formula	symmetry	case	theory	remark	result
CdGeO3	C2/c	(001) surface, 10.5 Å film	LDA	-	calculated VBM–CBM gap 1.2 eV
β-MgMoO₄	-	gold atom occupying a molybdenum lattice site (Au_Mo) (site 1 of 2), 1 out of 4	r2SCAN	-	total spin magnetic moment of the cell 3 μ_B; maximum atom-resolved spin moment 0.750 μ_B
AgNiSO₄F	P-1, triclinic	neutral fluorine-site vacancy (V_F), 32-atom host supercell	r2SCAN	-	maximum atom-resolved spin moment 1.722 μ_B
Y₂LuAlO₆	R-3, rhombohedral	neutral oxygen-site vacancy (V_O), 30-atom host supercell	r²SCAN+D3(BJ)-ATM	-	calculated largest spacing between adjacent energy levels near the Fermi level 2.349 eV; calculated energy separation between the highest filled and lowest empty states 1.469 eV
ScTi₃Ni₈	R3m, rhombohedral	-	SevenNet-l3i5 (machine-learned potential)	-	c44 55.24 GPa; ω_max(Γ) of the simulation cell 351.6 cm⁻¹; Poisson's ratio (Voigt–Reuss–Hill average) 0.335; longitudinal wave velocity of the polycrystalline aggregate 5.830 km/s; vt (polycrystal) 2.904 km/s; ΘD (elastic) 415.9 K
TiPt₃S₃Se₅	Cm, monoclinic	-	HSE06+D3(BJ)	-	calculated VBM–CBM gap 0.6 eV
BaMg2P2	I4/mmm	Si substituting for P, 1 in 18	r²SCAN+D3(BJ)-ATM	-	total spin magnetic moment of the cell 1 μ_B; maximum atom-resolved spin moment 0.276 μ_B
CuPS₃	P4₂/mnm, tetragonal	tellurium atom occupying a sulfur lattice site (Te_S) (2-fold site), 1 out of 24	r2SCAN	-	a 5.342 Å; lattice constant c 15.00 Å; average bond length at the dopant site (2 nearest neighbors) 2.492 Å; volume change per atom 1.490 %
Ga₂AlAs₃(0 1 0) surface	Cc, monoclinic	thickness t = 3.5 Å	HISS+SOC	-	calculated VBM–CBM gap 3.1 eV
ZnSiO₃(1 0 0) surface	Pnma, orthorhombic	thickness t = 9.8 Å	PBEsol	-	ionization energy 6.4 eV
ordered HfSnS₁.₅Se₂.₅	P3m1, trigonal	neutral antisite selenium on the tin sublattice (Se_Sn) (next to 6 Se), relative to the pure elements, supercell of 36 atoms	LDA	doubtful: it includes the strain energy of another functional's geometry	ΔEf 1.3 eV
zircon-type YbVO₄	-	-	HSEsol	-	maximum atom-resolved spin moment 0.954 μ_B
ordered CuIn₀.₅Al₀.₅SSe	C2, monoclinic	-	revTPSS	-	calculated VBM–CBM gap 0.7 eV
Hf₃S₂SeTe₃	R3, rhombohedral	2D sheet, 1L	r²SCAN+D3(BJ)	-	formation enthalpy -1.3 eV atom⁻¹
LaFe(11-20) surface	R-3m, rhombohedral	thickness t = 5.9 Å	r2SCAN	-	net magnetization 0.9 μB per atom
PtCu₂	-	(001)-oriented film, thickness ≈ 11 Å, Ag substituted for the outermost Cu	r2SCAN	doubtful	density of states within about 0.2 eV of the Fermi energy 0.451 states/eV per atom
Ba2Pt2Al	R-3m	(10-11) surface, 15.0 Å film	r2SCAN	doubtful: the cells may differ in a second way, such as a distortion that only some of them made, so their differences needn't come from the stated change	density of states within about 0.2 eV of the Fermi energy 0.602 states/eV per atom
Rh₄Pt₅	-	(110)-oriented film, roughly 12 Å in thickness, a {100} face of the cubic parent, outermost platinum substituted with iridium	PBEsol	-	electron work function 5.6 eV
Ca4Ag2Ga	R-3m	(10-11) surface, 4.4 Å film	r²SCAN+D3(BJ)	-	density of states within about 0.2 eV of the Fermi energy 0.807 states/eV per atom
Ta10Nb3	P-1	-	PET-OMat-S (machine-learned potential)	-	G_VRH 28.95 GPa; isotropic Young's modulus in the Voigt–Reuss–Hill (VRH) scheme 82.50 GPa; Poisson's ratio (Voigt–Reuss–Hill average) 0.425; longitudinal wave velocity of the polycrystalline aggregate 3.893 km/s; vt (polycrystal) 1.408 km/s; ΘD (elastic) 180.8 K
GaS	R-3m, rhombohedral	cadmium atom occupying a gallium lattice site (Cd_Ga), 1 out of 14	rVV10	-	energy of substitution 1.1 eV
Ca₂AuN(1 1 0) surface	Cmcm, orthorhombic	thickness t = 6.8 Å	LDA	doubtful: it includes the strain energy of another functional's geometry	γ_surf 1.2 J/m²
In₄NPAs₂	P-42m, tetragonal	neutral indium-site vacancy (V_In), 32-atom host supercell	HSE06	-	density of states within about 0.4 eV of the Fermi energy 0.274 states/eV per atom
TiVC	R3m, rhombohedral	-	PBEsol	-	density of states within about 0.2 eV of the Fermi energy 0.850 states/eV per atom; mean Fermi speed 2.770 10⁵ m/s